{"formula": "N_O defect at a head-to-tail 90° (101) domain wall in tetragonal PbTiO3", "case": "q = -1, defect at (x, y, z) = (0, 0.5, 0.5) in the nonpolar parent cell, 1 defect/89 Å² of DW", "xc": "r2SCAN+rVV10", "remark": "not checked against measurements; a lower bound", "DW migration barrier, defect-free, same wall area [eV]": 0.043}
{"formula": "Si in place of Ga at the 180° domain wall on (11-20) in wurtzite GaN", "case": "the armchair inversion boundary, charge +1, one defect per 114 Å² of wall, wall moving held flat", "xc": "LDA on r2SCAN+rVV10 geometries", "remark": "not checked against measurements", "DW migration barrier, defect-free, same wall area [eV]": 2.277}
{"formula": "a vacancy of O at the 180° domain wall on (010) in polar orthorhombic (Pca21) HfO2", "case": "with the tetragonal pattern kept and the polar layers in register, at +1% biaxial strain across the polar axis, charge +2, defect at (0.25, 0.75, 0.25) of the non-polar parent's cell, 3-fold O site, one defect per 53 Å² of wall, wall moving with oxygen staying in its cation tetrahedron", "xc": "r2SCAN+rVV10", "remark": "not checked against measurements", "DW migration barrier, defect-free, same wall area [eV]": 0.315}
{"formula": "Si impurity replacing Hf at the 180° DW on (010) in the polar o-phase (Pca2_1) of Hf0.5Zr0.5O2", "case": "with the tetragonal pattern reversed and the polar layers in register, which is locally Pbca, cations ordered in planes that alternate along c, at +1% biaxial strain across the polar axis, charge 0, defect at (0, 0, 0) of the non-polar parent's cell, one defect per 53 Å² of wall, wall moving with oxygen crossing the cation plane", "xc": "PBEsol on r2SCAN+rVV10 geometries", "remark": "not checked against measurements", "DW migration barrier, defect-free, same wall area [eV]": 0.762}